DFT results

formula & system & method & remark & result \\
\hline
loss of one O atom from adsorbed MoO2Cl2 to the Mo(110) surface, leaving MoOCl2* and O*, at a boron precoverage of 23.2 atoms per nm² & 1.12 nm² cell & harmonic transition-state theory on optB88-vdW//rev-vdW-DF2 & the same calculation in rev-vdW-DF2 missed its lab check on clean surfaces' barriers; may be too fast, as any rise to the separated fragments isn't counted & log10 of the forward rate coefficient in s⁻¹ at 200 °C 7.5; log10 of the forward rate coefficient in s⁻¹ at 300 °C 8.3; log10 of the forward rate coefficient in s⁻¹ at 400 °C 8.9; log10 of the probability of reaction per surface impingement from the gas at 300 °C 0.0 \\
decomposition of adsorbed SiH(CH3)3 to adsorbed SiH(CH3)2 and adsorbed CH3 on the Ru(0001) surface & - & harmonic transition-state theory on RPBE//rev-vdW-DF2 & it probably has a faster way to split; the reactant is unbound in this method, so this means little & log10 of the forward rate coefficient in s⁻¹ at 200 °C -5.2; log10 of the forward rate coefficient in s⁻¹ at 300 °C -2.6; log10 of the forward rate coefficient in s⁻¹ at 400 °C -0.7 \\